BPSG oxide with atomic ratios B/Si = 3/14 and P/Si = 2/14 (simulation cell Si28B6P4O75), reaction P-O + HBr → P-Br + H-O of one molecule with one P-O bond, for cleavage of one typical 1.56 Å bond between the P under attack (bound to 4 O) and the departing O (bound to 1 P and 1 Si, bond angle 143°) | r²SCAN on r²SCAN+rVV10 geometries (remark: not checked against measurements; the glass is a bond-switching model; includes a lasting rearrangement of the glass) | energy of the molecule beside the bond before it reacts (relative to the free gas and the empty glass): -0.11 eV
vitreous GeSe, reaction Ge-Ge + H2O → Ge-OH + H-Ge of one molecule with one Ge-Ge bond, cleaving one typical 2.56 Å bond, attacked Ge center with 1 Se and 2 Ge ligands, leaving Ge with 1 Se and 3 Ge, angles to the bond at the leaving atom 98°, 128° and 132° | rev-vdW-DF2 on r²SCAN+rVV10 geometries (remark: not checked against measurements; a learned potential made the glass; other bonds change too; includes a lasting rearrangement of the glass) | energy of the molecule beside the bond before it reacts (relative to the free gas and the empty glass): -0.14 eV
porous OSG (SiCOH) network of composition Si27C18O45H54 with three Si atoms for every two methyl groups, reaction Si-O + CH3OH → Si-OCH3 + H-O of one molecule with one Si-O bond, one site selected for low final-state energy, d(Si–O) = 1.63 Å, ∠Si–O–Si = 138°, attacked Si with 3 O and 1 C neighbors, leaving O with 2 Si | rev-vdW-DF2 on r²SCAN+rVV10 geometries (remark: not checked against measurements; the glass is a bond-switching model) | energy of the molecule beside the bond before it reacts (relative to the free gas and the empty glass): -0.38 eV